First-principles data

Bi3Sc4Te (space group Cmmm, No. 65) by MS1 → formation energy -0.88 eV/atom
InPd5 (space group P-62m, No. 189) by AM05 → formation energy -0.32 eV/atom
Pt2Nb3Ta5 (space group Amm2, No. 38) by LDA (remark: doubtful: it includes the strain energy of another functional's geometry) → formation energy -0.21 eV/atom
Ir2Ru4WTa (space group C2/m, No. 12) by PBEsol → formation energy -0.28 eV/atom
L10 PdPt by SOGGA → formation energy -0.03 eV/atom
MgLiCsS2 (space group C2/m, No. 12) by HSE06 → formation energy -1.49 eV/atom
ZnCdCa2Te2Se2 (space group Pmm2, No. 25) by MACE-MPA-0+D3(BJ) (machine-learned potential) → formation energy -0.96 eV/atom
KFr2IBr2 (space group C2/m, No. 12) by r2SCAN+D3(BJ) → formation energy -2.02 eV/atom
MgCd3STe3 (space group Pm) by HSE06 → formation energy -0.74 eV/atom
Ba3SrPb2S8 (space group C2) by r2SCAN → formation energy -1.52 eV/atom
RbCsBr2 (space group R-3m, No. 166) by LDA → formation energy -2.02 eV/atom
InSc3O (space group Pm-3m, No. 221) by PBEsol → formation energy -1.59 eV/atom